Simulation summary

Q: What does GGA-PBEsol give for Pd₂LaP₂ [I4/mmm] (+3.6% equibiaxial strain in (001), other strain components zero)?
A: The DOS within ~0.2 eV of EF is 0.326 states/eV per atom, the strain energy per atom is 36.72 meV atom⁻¹ and the average of the two in-plane principal stresses (tension taken as positive) is 8.837 GPa.

Q: What does GGA-PBE give for Hf₂CSi [Pmm2]?
A: The DOS within ~0.2 eV of EF is 0.393 states/eV per atom and the mean Fermi speed is 2.903 10⁵ m/s.

Task: estimate the GGA-PBEsol result for PtPd₄Fe₅ [P4/mmm].
Answer: DOS within ~0.2 eV of EF 0.637 states/eV per atom, near-EF spin polarization -52.71 % and maximum local spin moment 2.939 μB

Q: What does GGA-PBEsol give for Y₂GaBSb₄ [Pm]?
A: The DOS within ~0.2 eV of EF is 0.314 states/eV per atom.

Task: estimate the GGA-PBE result for VTa₄C₅ [R3̄m] ((0001)-plane biaxial strain: +2%).
Answer: DOS within ~0.2 eV of EF 0.398 states/eV per atom, strain energy per atom 14.92 meV atom⁻¹ and average of the two in-plane principal stresses (tension taken as positive) 10.79 GPa

Q: What does GGA-PBE give for Mn₂IrFe [Fm3̄m]?
A: The DOS within ~0.2 eV of EF is 0.876 states/eV per atom, the mean Fermi speed is 3.221 10⁵ m/s, the near-EF spin polarization is 81.37 % and the maximum local spin moment is 2.662 μB.

Task: estimate the GGA-PBE result for NiMnAl₂ [P4/mmm] ((100)-plane biaxial strain: -1.5%).
Answer: DOS within ~0.2 eV of EF 0.454 states/eV per atom, mean Fermi speed 4.414 10⁵ m/s, near-EF spin polarization -21.31 %, maximum local spin moment 2.158 μB, strain energy per atom 4.787 meV atom⁻¹ and average of the two in-plane principal stresses (tension taken as positive) -3.881 GPa

Task: estimate the AM05 result for NbTiBa₂O₆ [P4/mmm] (under 2.5 GPa pressure).
Answer: DOS within ~0.2 eV of EF 0.194 states/eV per atom

Q: What does GGA-PBEsol give for VNdO₃ [Pm3̄m] (constrained to the NdCrO₃ lattice)?
A: The DOS within ~0.2 eV of EF is 1.518 states/eV per atom, the near-EF spin polarization is 73.93 % and the maximum local spin moment is 3.169 μB.

Task: estimate the GGA-PBEsol result for Ni₃RuN [C2/m].
Answer: DOS within ~0.2 eV of EF 0.801 states/eV per atom

Q: What does PBE+SOC give for CoTiNi2Ge4 [Pm] (+3% biaxial strain in the (100) plane, other dimensions held)?
A: The DOS within ~0.2 eV of EF is 0.536 states/eV per atom.

Measurements on unstrained CoNi3 (Fm-3m) find an ordered moment of 1.9 μB (for Co, neutron diffraction).
Q: What does WC give for CoNi3 [I4/mmm] (+3% uniaxial strain along [001])?
A: The DOS within ~0.2 eV of EF is 1.259 states/eV per atom, the mean Fermi speed is 2.660 10⁵ m/s, the near-EF spin polarization is -74.29 % and the maximum local spin moment is 1.689 μB.